Calculated properties

crystal; symmetry; case; functional; remark; result
amorphous HfO₂ with 6.7 OH/nm²; -; "band of the bend of OH bonded to two Hf (the highest in wavenumber of 5 such; one mode per cell), in-plane cell area of 1.2 nm²"; rev-vdW-DF2; "such values missed their lab check in r2SCAN+rVV10; one small patch, and a learned potential made the glass"; harmonic wavenumber 1281 cm-1
low-cristobalite SiO₂(101) (single-silanol coverage: 4.9 nm⁻²); -; "band of the Zr-O stretch of O bonded to Hf and Zr (mixed with the skeletal bend at Hf bonded to five O; skeletal bend at Zr bonded to three Cl and two O; one mode per cell) at the reacting site after the step Hf-O-H* + ZrCl4 → Hf-O-ZrCl3* + HCl (earlier: HfCl4 binds at O-H and loses Cl as HCl, then H2O replaces the grafted group's Cl with OH, releasing HCl (three times)), in-plane cell area of 1.6 nm²"; DFT (PBEsol); "such values missed their lab check in r2SCAN+rVV10; the product may have lower forms; less sure, as it couples to atoms that were held"; harmonic wavenumber 614 cm-1
hydroxylated MgO(111), with 13.1 bridging OH per nm²; -; "band of the bend of OH bonded to three Mg and Mo (the lower in wavenumber of 2 such; one mode per cell) at the reacting site after the step O-H* + MoO2Cl2 → O-MoO2Cl* + HCl, in-plane cell area of 0.9 nm²"; r2SCAN+rVV10; "such values missed their lab check in r2SCAN+rVV10; the product may have lower forms"; "harmonic wavenumber 816 cm-1; harmonic wavenumber with D in place of H 594 cm-1"
β-Si3N4(0001) with 6.0 NH2 and 6.0 NH per nm²; -; "band of the symmetric N-H stretch of NH2 bonded to Mo (one mode per cell) at the reacting site after the step N-MoCl4* + NH3 → N-MoCl3(NH2)* + HCl (earlier: MoCl5 binds at N-H and loses Cl as HCl; one surface proton had also moved), 1.5 nm² cell"; r2SCAN+rVV10; "such values missed their lab check in r2SCAN+rVV10; the product may have lower forms"; "harmonic wavenumber 3467 cm-1; anharmonic wavenumber (Morse estimate) 3306 cm-1; harmonic wavenumber with D in place of H 2502 cm-1"
silicon (001) (clean, 2x1 reconstruction); -; band of the scissor of SiH2 bonded to two Ge (one mode per cell) at the reacting site after the step SiH2(g) → SiH2* (at neighbouring atoms of two dimers in one row (bare Ge and bare Ge)), in-plane cell area of 2.4 nm²; rev-vdW-DF2; the product may have lower forms; harmonic wavenumber 876 cm-1
2×1-reconstructed (001) face of Si₀.₅Ge₀.₅ otherwise covered with hydrogen; -; band of the antisymmetric Si-H stretch of SiH3 bonded to Si (4 modes per cell) at the reacting site after the step Si2H6(g) → SiH3* + SiH3* (at the two atoms of one dimer (bare Si and bare Si)), in-plane cell area of 2.5 nm²; DFT (PBEsol); the product may have lower forms; harmonic wavenumber (intensity-weighted mean) 2142 cm-1
Ge; -; oxygen substitutional, at the measured lattice, charge 0, C2v symmetry, local vibrational mode: the highest of 2, an asymmetric Ge-O-Ge stretch; hybrid DFT (HSE06); -; harmonic wavenumber (64-site cell, one k-point) 617 cm-1
alpha-Al₂O₃; R-3c; nitrogen-vacancy pair (N_{O}–v_{Al}), charge +4, C1 symmetry, local vibrational mode: the 3rd highest of 3, mainly a stretch of O-N; DFT (r2SCAN); its lab check passed, but had no case like this; "harmonic wavenumber 951 cm-1; harmonic wavenumber (¹⁵N in place of ¹⁴N at the defect's N) 946 cm-1"
cubic diamond (C); -; boron-hydrogen pair (B_{C}–Hᵢ), charge 0, C1 but nearly Cs symmetry, local vibrational mode: the highest of 3, an asymmetric C-H-B stretch; DFT (r2SCAN); -; "harmonic wavenumber 2799 cm-1; harmonic wavenumber (D in place of the defect's H) 2044 cm-1; harmonic wavenumber (¹⁰B in place of ¹¹B at the defect's B) 2804 cm-1"
GaN; -; indium-hydrogen pair (In_{Ga}–Hᵢ), charge +1, Cs symmetry, local vibrational mode: the 2nd highest of 6, a bend or wag of H across its bond to N; DFT (r2SCAN); -; harmonic wavenumber 915 cm-1
AlN; -; titanium-hydrogen pair (Ti_{Al}–Hᵢ), charge 0, Cs symmetry, local vibrational mode: the 3rd highest of 3; DFT (r2SCAN); -; "harmonic wavenumber 1260 cm-1; harmonic wavenumber (D in place of the defect's H) 928 cm-1"
W(110), with half a layer of O in threefold hollows (2×1); -; "band of the antisymmetric W-O stretch of O bonded to three W (the lower in wavenumber of 2 such; 8 modes per cell), in-plane cell area of 1.1 nm²"; rev-vdW-DF2; such values missed their lab check in r2SCAN+rVV10; harmonic wavenumber (intensity-weighted mean) 380 cm-1
wurtzite ZnO; P63mc; F on O's site next to N on O's site, charge 0, Cs symmetry, local vibrational mode: the highest of 4, mainly a stretch of Zn-N; PBEsol at r2SCAN's lattice; its lab check passed, but had no case like this; harmonic wavenumber (72-site cell, one k-point) 671 cm-1
4H-SiC; -; nitrogen-oxygen pair (N_{C}–Oᵢ), 4H polytype, charge +1, Cs symmetry, local vibrational mode: the highest of 2, an asymmetric C-O-Si stretch; PBEsol at r2SCAN's lattice; -; harmonic wavenumber 1236 cm-1
gaseous SeH(SH)⁺; -; doublet, cation of: hydrido(sulfanyl)selenium; ωB97X-D3(BJ); -; "harmonic wavenumber (mode 1 of 6 in ascending order) 477 cm-1; harmonic wavenumber (mode 2 of 6 in ascending order) 510 cm-1; harmonic wavenumber (mode 3 of 6 in ascending order) 733 cm-1; harmonic wavenumber (mode 4 of 6 in ascending order) 990 cm-1; harmonic wavenumber (mode 5 of 6 in ascending order) 2448 cm-1; harmonic wavenumber (mode 6 of 6 in ascending order) 2698 cm-1"
zinc-blende GaAs; F-43m; B on Ga's site next to interstitial H, charge 0, C3v symmetry, local vibrational mode: the highest of 4, mainly a stretch of B-H; PBEsol at r2SCAN's lattice; -; harmonic wavenumber (64-site cell, one k-point) 1850 cm-1
bixbyite In₂O₃; -; phosphorus dopant on an oxygen site, charge +1, C1 symmetry, local vibrational mode: the only one, mainly a stretch of O-P; PBEsol at r2SCAN's lattice; its lab check passed, but had no case like this; harmonic wavenumber 731 cm-1
gaseous SeHCl; -; name: chlorohydridoselenium; ωB97X-D3(BJ); -; "harmonic wavenumber (mode 1 of 3 in ascending order) 446 cm-1; harmonic wavenumber (mode 2 of 3 in ascending order) 823 cm-1; harmonic wavenumber (mode 3 of 3 in ascending order) 2478 cm-1"
clean Si0.25Ge0.75(001)-2×1; -; band of the symmetric Si-H stretch of SiH3 bonded to Si (one mode per cell) at the reacting site after the step SiH4(g) → SiH3* + H* (at the two atoms of one dimer (bare Si and bare Si)), in-plane cell area of 2.5 nm²; r2SCAN+rVV10; the product may have lower forms; "harmonic wavenumber 2187 cm-1; anharmonic wavenumber (Morse estimate) 2109 cm-1; harmonic wavenumber with D in place of H 1557 cm-1"
gaseous IrH2Cl; -; name: chlorodihydridoiridium; ωB97X-D3(BJ); -; "harmonic wavenumber (mode 1 of 6 in ascending order) 421 cm-1; harmonic wavenumber (mode 2 of 6 in ascending order) 496 cm-1; harmonic wavenumber (mode 3 of 6 in ascending order) 531 cm-1; harmonic wavenumber (mode 4 of 6 in ascending order) 781 cm-1; harmonic wavenumber (mode 5 of 6 in ascending order) 2452 cm-1; harmonic wavenumber (mode 6 of 6 in ascending order) 2490 cm-1"